When the point defect Sn_Ga in Mg3Ga [Pmmn, orthorhombic] (1/8 substitution) is calculated with DFT (r2SCAN), the mean density of states in a window of roughly ±0.4 eV centred on EF is 0.382 states/eV per atom.
When the neutral point defect Ir_In in ZrIr2In [P4/mmm, tetragonal] (32-atom supercell) is calculated with DFT-PBEsol, the mean density of states in a window of roughly ±0.4 eV centred on EF is 0.359 states/eV per atom.